Calculated properties

| compound | symmetry | theory | reflectance (450 nm) [%] | reflectance (550 nm) [%] | reflectance (633 nm) [%] | reflectance (650 nm) [%] |
|---|---|---|---|---|---|---|
| orthorhombic Sc3Ni | Immm, #71 | r²SCAN | 45 | 47 | 48 | 50 |